Computed values

We ran transition-state theory on r²SCAN+rVV10 (no better than guessing on published processes) on the initial uptake of MoO2Cl2 after the inhibitor acetylacetone (enol) (100 Pa; a layer with a one-molecule gap in each cell wherever it stays) on clean Co(0001) vs. amorphous HfO$_2$ with 6.7 OH/nm² (p$_{precursor}$ = 10 Pa) (remark: this method missed its lab check on sticking probabilities; first steps on ideal surfaces, not a film's selectivity; one patch of a glass that a learned potential made; this approach missed its lab check on selectivity; uptake on Co(0001) may be too high; uptake on HfO2 is rough) and found that its log10 uptake rate on Co(0001) minus log10 uptake rate on HfO$_2$ at 250 °C is 0.0 and its log10 uptake rate on Co(0001) minus log10 uptake rate on HfO$_2$ at 400 °C is 0.1.